| Formula | Theory | Result |
|---|---|---|
| oxygen on the (110) face of molybdenum after a 30-langmuir dose of O₂ at 450 K | kinetic Monte Carlo on the mean of r2SCAN and BEEF-vdW | oxygen surface coverage 0.76 ML |
| Σ27(115) CSL boundary in rhodium with F substituted for both the loosely packed and the tightly packed Rh atom | PET-MAD (a learned potential) | ΔE_seg per defect -1.27 eV; E_GB -0.911 J m-2; volume expansion per unit boundary area 1.70 Å |
| a-Ti₀.₆₂(Si,Ge)0.38/Si₀.₅Ge₀.₅ junction (sample 1) with one Ge atom of the amorphous film (site 10, next to 8 Ti and 1 Si) replaced by S | HSE06+SOC | segregation energy with respect to a bulk site -3.40 eV; electron SBH shift 0.0126 eV |
| Sb_Ge at the a-Ti₀.₃₃(Si,Ge)0.67/Si₀.₅Ge₀.₅ contact (plane 4, site 4, 2 Ge + 2 Si neighbours, sample 1) | PET-MAD (a learned potential, unrelaxed) | segregation energy with respect to a bulk site -0.199 eV |
| oxygen on a monolayer of Mg on Ag on Pt(111) at +9.5% strain | r2SCAN (VASP) | O adsorption energy at 1/4 ML coverage -4.06 eV; energy of adsorption of additional oxygen from 1/4 up to 1/2 monolayer coverage -4.44 eV; incremental adsorption energy of O from 1/2 to 1 ML coverage -4.21 eV; ν_⊥(O) at 1/4 ML 280 cm⁻¹ |
| oxygen adsorbed on Be(0001) strained by +1% | r2SCAN (our DFT code, free layers: 2, k points: 12, layers: 4) | O adsorption energy at 1/4 ML coverage -4.08 eV; energy of adsorption of additional oxygen from 1/4 up to 1/2 monolayer coverage -4.11 eV |
| model 2 of the (202̄3) boundary between Ru grains with the most tightly packed atom removed from a supercell 3 times the base cell | PET-MAD (a learned potential) | ΔE_seg per defect -0.874 eV; E_GB 1.90 J m-2; volume expansion per unit boundary area 0.251 Å |
| Ru (202̄1) GB whose interstitial sites 1 and 2 are occupied by C and O solutes respectively | PET-MAD (a learned potential) | ΔE_seg per defect -0.842 eV; E_GB -0.302 J m-2; volume expansion per unit boundary area 0.508 Å |
| B hopping along Si²⁺-O-Si⁴⁺ at a Si(001)/SiO2 interface, model B (across 21: Si-O-Si 150°) with charge +1 | PET-MAD (a learned potential) | formation energy referenced to the atom in crystalline Si and the host in the same charge state 2.85 eV; ΔE of the hop 0.123 eV |
| Sb for Si in the film (site 1, with 2 Mo and 2 Si as neighbours) at a contact of amorphous Mo0.33Si0.67 on Si, sample 3 | HSE06+SOC | segregation energy with respect to a bulk site -1.56 eV; electron SBH shift -0.0511 eV |
| Si₀.₅Ge₀.₅ contacted by an amorphous Ti₀.₃₃(Si,Ge)0.67 film incorporating boron on silicon site 10 (adjacent to 5 Ti, 2 Ge and 2 Si, sample 3) | r²SCAN | ΔV on dopant incorporation -5.32 Å³; energy left over after taking out the dopant atom 0.00046 eV; size of the volume change retained after the dopant is taken out 0.21 Å³ |
| O₂/Os(0001) system at 3/4 ML O precoverage and -1% applied strain | r2SCAN (our DFT code) | O₂ dissociation energy barrier ΔE‡ 0.72 eV; O₂ dissociative adsorption energy E_ads -2.60 eV; Φ before O₂ adsorption 6.06 eV |
| Tl hopping along O-Si⁴⁺-O at a Si(001)/SiO2 interface, model A (around 30: Si-O-Si 161° and 154°) at +5.9% strain | PET-MAD (a learned potential) | ΔE of the hop -4.09 eV; activation energy for migration 0.221 eV |
| Σ27(115) grain boundary in Rh with C at interstitial site 1 | PET-MAD (a learned potential) | ΔE_seg per defect -0.35 eV; E_GB 0.96 J m-2; volume expansion per unit boundary area 0.489 Å |
| Σ27(115) grain boundary in Ir with Si at interstitial site 1 | PET-MAD (a learned potential) | ΔE_seg per defect -0.798 eV; volume expansion per unit boundary area 0.631 Å |
| S-doped Σ3(111) Cu grain boundary (dopant on the compressed Cu site, large-volume Cu site vacant, 3-fold supercell) | PET-MAD (a learned potential) | ΔE_seg per defect -0.207 eV; volume expansion per unit boundary area 1.38 Å |
| Pt hopping along O-Si⁴⁺-O at a Si(001)/SiO2 interface, model A (around 15: Si-O-Si 140° and 139°) | HSE06 (CP2K, on relaxed structures) | formation energy (reference: atom in c-Si) 2.82 eV; activation energy for migration 1.88 eV |
| Σ27(115) grain boundary in Rh with B at interstitial site 1 | r²SCAN | ΔE_seg per defect -1.17 eV; E_GB 0.411 J m-2; volume expansion per unit boundary area 0.503 Å |
| a-Ti₀.₃₃(Si,Ge)0.67/Si₀.₅Ge₀.₅ contact sample 2 with Se incorporated on Ge site 3 (layer 1, neighbouring atoms: 1 Ti, 2 Ge, 1 Si) | HSE06 (VASP, unrelaxed) | segregation energy with respect to a bulk site -1.73 eV; electron SBH shift -0.756 eV |
| palladium atom migrating along Si(III)-Si(III)-O at the interface of (001)-oriented silicon with SiO₂ (model B, entry no. 1, Si-Si distance of 2.26 Å and Si-O-Si angle of 123 degrees) at a strain of +2.0 percent | r2SCAN (VASP, on a learned potential's structure) | ΔE of the hop 1.23 eV; activation energy for migration 1.58 eV |
| sample 2 of the contact of amorphous Ti₀.₅₀Ge₀.₅₀ on germanium with Ge replaced by As at plane 3, site 1 (4 Ge neighbours) | a tunnelling model on HSE06 (VASP, unrelaxed) | log₁₀(ρ_c in Ω·cm²) -9.57 |
| Al hopping along O-Si⁴⁺-O in amorphous SiO2, model B (around 1: Si-O-Si 117° and 130°) | PET-MAD (a learned potential) | ΔE of the hop -1.04 eV; activation energy for migration 0.432 eV |
| Mo Σ11(113) grain boundary with C at interstitial site 2 | r²SCAN | ΔE_seg per defect -2.01 eV; E_GB 1.06 J m-2; volume expansion per unit boundary area 0.404 Å; specific grain boundary resistance 1.008 fΩ m² |
| (112̄2) GB in ruthenium decorated with S in void 1 and missing its tightly packed Ru atom | PET-MAD (a learned potential) | ΔE_seg per defect -1.07 eV; E_GB 0.62 J m-2; volume expansion per unit boundary area 0.726 Å |